DFT results

At the DFT-r2SCAN level, VInPF6 (P3, #143) shows a largest single-site spin moment (m_max) of 2.299 μ_B. At the AM05 level, BaMnSO (P21/m) shows a largest single-site spin moment (m_max) of 3.746 μ_B. According to DFT (LDA), CdNiC2O6 (R-3, #148) (-1% biaxial strain in the (0001) plane) has a largest single-site spin moment (m_max) of 1.555 μ_B. At the DFT-r2SCAN level, manganese gallate (I-4, #82) (remark: doubtful: two programs disagree under PBEsol) shows a largest single-site spin moment (m_max) of 4.244 μ_B. In experiments on MnGa2O4 (spinel, Fd-3m), the ordered moment is 3.6 μB (for Mn, Mn2+ on tetrahedral A sites, neutron diffraction). At the optB88-vdW level, the calcium manganese nitride Ca2MnN2 (C2/m, #12) shows a largest single-site spin moment (m_max) of 1.880 μ_B. At the DFT-HSE06 level, the yttrium cobalt fluoride YCoF6 (R-3, #148) (on the lattice of InCoF6) shows a largest single-site spin moment (m_max) of 3.330 μ_B. At the DSH level, Cd2MnI5Cl (Cm, #8) (+1.5% uniaxial strain along [100]) shows a largest single-site spin moment (m_max) of 4.699 μ_B. According to DFT-PBEsol, Cu2MnSiSe4 (I-42m) has a largest single-site spin moment (m_max) of 4.166 μ_B. According to DFT-r2SCAN, Mn3ZnS2Te2 (R3m, #160) (on the lattice of Cd3ZnS2Te2) has a largest single-site spin moment (m_max) of 4.601 μ_B. According to DFT-HSE06, the lanthanum indium iron oxide La2InFeO6 (R-3, #148) (remark: not the ground state) has a largest single-site spin moment (m_max) of 4.171 μ_B. According to MN15-L, the francium osmium fluoride FrOsF6 (R-3m, #166) has a largest single-site spin moment (m_max) of 2.508 μ_B. According to DFT-r2SCAN, the indium manganese zinc fluoride In2MnZnF6 (Fm-3m, #225) (-2% biaxial strain in the (110) plane) has a largest single-site spin moment (m_max) of 4.393 μ_B, an energy difference ΔE with respect to the unstrained lattice of 3.749 meV/atom and a mean biaxial stress (tension positive) of -2.173 GPa. At the HSE12 level, Cs2KCuF6 (Fm-3m) (-0.8% biaxial strain in the (111) plane) shows a largest single-site spin moment (m_max) of 1.352 μ_B, an energy difference ΔE with respect to the unstrained lattice of 0.441 meV/atom and a mean biaxial stress (tension positive) of -0.489 GPa. According to HSE03, AgNi2AlO4 (I-42m) has a largest single-site spin moment (m_max) of 1.701 μ_B. At the DFT-PBEsol level, BaCo2F6 (P-31m) (+2.4% uniaxial strain along [11-20]) shows a largest single-site spin moment (m_max) of 2.626 μ_B, an energy difference ΔE with respect to the unstrained lattice of 0.925 meV/atom and a uniaxial stress (tension positive) of 0.841 GPa. At the rVV10 level, AgO2F6 (P-1) (at 1 GPa) shows a largest single-site spin moment (m_max) of 0.309 μ_B. At the DFT-PBEsol level, BaSrCaFeO5 (Imm2, #44) (at 8 GPa) (remark: doubtful) shows a largest single-site spin moment (m_max) of 1.804 μ_B. According to DD-RSH-CAM, gadolinium oxybromide (P4/nmm, #129) has a largest single-site spin moment (m_max) of 6.916 μ_B. According to r²SCAN-L, the strontium manganese oxide Sr2MnO4 (I4/mmm, #139) (+2.4% biaxial strain in the (100) plane) (remark: not the ground state) has a largest single-site spin moment (m_max) of 2.617 μ_B. Measurements on unstrained Sr2MnO4 (K2NiF4 type, I4/mmm) find an ordered moment of 2.42 μB (for Mn, along c, neutron diffraction). At the AM05 level, the lithium yttrium ruthenium oxide LiY2RuO6 (P21/c, #14) (remark: not the ground state) shows a largest single-site spin moment (m_max) of 1.437 μ_B. At the r²SCAN+SOC level, Ba2VSbO6 (Fm-3m, #225) shows a largest single-site spin moment (m_max) of 1.887 μ_B and a magnitude of the largest atomic orbital magnetic moment of 0.062 μ_B. At the HISS level, CaFeOS (P21, #4) (+1.2% biaxial strain in the (100) plane) shows a largest single-site spin moment (m_max) of 3.379 μ_B, an energy difference ΔE with respect to the unstrained lattice of 2.302 meV/atom and a mean biaxial stress (tension positive) of 1.710 GPa. According to r²SCANh, FeAsF6 (R-3, #148) (remark: not the ground state) has a largest single-site spin moment (m_max) of 4.230 μ_B. At the DFT-r2SCAN level, Sr2CrNbO6 (C2/m) (at 4 GPa) (remark: not the ground state) shows a largest single-site spin moment (m_max) of 2.461 μ_B.